Computed values

When SrMoO₄ in Cmcm is calculated with r2SCAN, the number of electrons in occupied 4d states per Mo atom is 3.4, the band center ε_4d − E_VBM of occupied Mo states is -3.32 eV, the number of electrons in occupied 2p states per O atom is 4.8 and the band center ε_2p − E_VBM of occupied O states is -1.60 eV.